Simulation summary

formula & space group & method & result \\
\hline
Pb$_{2}$CdSe$_{3}$ & P$\bar{3}$m1 & PET-OMAD-S (machine-learned potential) & arithmetic mean of the Voigt and Reuss shear moduli 20.72 GPa; VRH Young's modulus 55.17 GPa; c$_{11}$ 79.56 GPa; c$_{12}$ 40.03 GPa; c$_{13}$ 44.42 GPa; c$_{33}$ 73.61 GPa \\
MgY$_{3}$O & Pm$\bar{3}$m & PBEsol & arithmetic mean of the Voigt and Reuss shear moduli 50.50 GPa; VRH Young's modulus 123.3 GPa; c$_{11}$ 133.6 GPa; c$_{12}$ 43.61 GPa; c$_{44}$ 54.54 GPa; Poisson's ratio ν$_{H}$ in the Hill approximation 0.221 \\
Cd$_{3}$Mg$_{3}$S$_{4}$Se$_{2}$ & P3m1 & MACE-MPA-0 (machine-learned potential) & arithmetic mean of the Voigt and Reuss shear moduli 15.45 GPa; VRH Young's modulus 41.86 GPa; c$_{11}$ 70.44 GPa; c$_{12}$ 42.63 GPa; c$_{13}$ 31.85 GPa; c$_{33}$ 77.39 GPa \\
RbKPdBr$_{4}$ & Pmmm & PET-OMAD-S+D3(BJ) (machine-learned potential) & arithmetic mean of the Voigt and Reuss shear moduli 8.88 GPa; VRH Young's modulus 22.23 GPa; Poisson's ratio ν$_{H}$ in the Hill approximation 0.251; longitudinal wave speed c$_{L}$ in a polycrystal 2.553 km/s; polycrystalline transverse sound velocity 1.471 km/s; Debye temperature (elastic) 153.5 K \\